With DFT-r2SCAN, we obtain for Ca diffusion by exchange with a vacancy in copper (Cu) in Fm-3m (on Cu's site, paired with a vacancy of Cu) a Bader charge of Ca (in the lowest state) of 1.28 e, a magnetic moment of Ca (in the lowest state) of 0 μB, a relaxation volume (in the lowest state) of 10.2 Å³ and a shortest Ca-Cu distance (in the lowest state) of 2.54 Å.
Calculations on a Ca substitutional on Al next to a C substitutional on Al in alpha-aluminum(III) oxide in R-3c (charge 0, atom: Ca with 6 O at 2.06 to 2.32 Å and 1 C at 2.99 Å, part of the defect) with DFT-r2SCAN yield a Bader charge of Ca (ground state) of 1.51 e.
With DFT-r2SCAN, we obtain for Ca on Ga's site next to S on N's site in wurtzite GaN in P63mc (charge 0, atom: Ca with 4 N at 2.19 to 2.56 Å and 1 S at 2.53 Å, part of the defect) a Bader charge of Ca (ground state) of 1.40 e.
With DFT-r2SCAN, we obtain for Ca diffusion by exchange with a vacancy in niobium(III) nitride (NbN) in P-6m2 (on Nb's site, paired with a vacancy of Nb) (remark: a structure wasn't relaxed in its final electronic state) a Bader charge of Ca (in the lowest state) of 1.30 e, a magnetic moment of Ca (in the lowest state) of 0.11 μB, a relaxation volume (in the lowest state) of -0.6 Å³, a shortest Ca-N distance (in the lowest state) of 2.27 Å and a shortest Ca-Nb distance (in the lowest state) of 2.87 Å.
Calculations on Ca diffusion by exchange with a vacancy in ruthenium monoaluminide (RuAl) in Pm-3m (on Ru's site, paired with a vacancy of Ru) with DFT-r2SCAN yield a Bader charge of Ca (in the lowest state) of 1.15 e, a magnetic moment of Ca (in the lowest state) of 0 μB, a relaxation volume (in the lowest state) of 12.7 Å³, a shortest Ca-Al distance (in the lowest state) of 2.77 Å and a shortest Ca-Ru distance (in the lowest state) of 2.92 Å.